Calculated properties

Calculations on NbIr3Al2 in P4/mmm with SG4 yield a cell volume per atom of 14.1 Å³ per atom.
With DFT-LDA, we obtain for Sr<sub>2</sub>Pt<sub>4</sub>Si<sub>3</sub> in I-4m2, #119 a DOS within ~0.2 eV of E<sub>F</sub> of 0.548 states/eV per atom.
Calculations on Li3UO4 in I4/mmm with r²SCAN yield a formation energy of -2.90 eV per atom.
Calculations on Ga4BPAs4 in Imm2 (-1% biaxial strain in the (100) plane) with GW (G₀W₀@r2SCAN) yield a theoretical band gap of 0.87 eV.
Calculations on EuNi<sub>2</sub>In<sub>2</sub> in C2/m, #12 with r²SCAN yield a cell volume per atom of 20.4 Å³ per atom.
Calculations on MgSnCl<sub>6</sub> in P312, #149 with HSE yield a theoretical band gap of 3.16 eV.
Calculations on Hg<sub>2</sub>Zn<sub>5</sub>S<sub>7</sub> in I-4m2, #119 (-2% biaxial strain in the (001) plane) with r²SCAN yield a cell volume per atom of 20.9 Å³ per atom.
With vdW-DF, we obtain for In2F3 in C2/m an average electron effective mass of 0.76 mₑ.
Calculations on Al<sub>2</sub>B<sub>2</sub>N<sub>3</sub>As in R3m, #160 with GGA-PBEsol yield a cell volume per atom of 10.2 Å³ per atom.
Calculations on La<sub>2</sub>Co<sub>3</sub>Ga in R-3m, #166 with MACE-MPA-0 (machine-learned potential) yield a formation energy of -0.20 eV per atom.
Calculations on triclinic C10H10AuN2S8 in P-1 with HISS+SOC yield a theoretical band gap of 0.37 eV.
With r²SCAN, we obtain for TiVWCo<sub>9</sub> in R3m, #160 (-3.6% biaxial strain in the (11-20) plane) a cell volume per atom of 10.5 Å³ per atom.
With PBEsol+DMFT, we obtain for Hf<sub>2</sub>PdNi<sub>3</sub>Al<sub>2</sub> in P3m1, #156 (-1% uniaxial strain along [11-20]) a maximum long-time d-shell magnetic moment in the paramagnetic phase of 0.052 μ_B, a largest instantaneous d-shell moment m<sub>inst</sub> of 1.019 μ_B and a quasiparticle mass renormalisation of 1.080.
With HSE06+D3(BJ), we obtain for C<sub>4</sub>H<sub>5</sub>IN<sub>2</sub>O in P-1, #2 a theoretical minimum direct band gap of 4.837 eV and a hole effective mass (harmonic mean over directions) of 2.960 mₑ.
Calculations on MnRu2Ga in R-3m (-0.75% biaxial strain in the (10-10) plane) with r²SCAN yield a DOS within ~0.4 eV of E<sub>F</sub> of 0.512 states/eV per atom, a maximum local spin moment of 3.040 μ_B, an E(ε) − E(0) of 2.176 meV per atom and a mean in-plane stress (negative in compression) of -3.626 GPa.
With r²SCAN, we obtain for α-TeVO<sub>4</sub> (+1.5% biaxial strain in the (100) plane) a net magnetic moment μ of 0.17 Bohr magnetons per atom.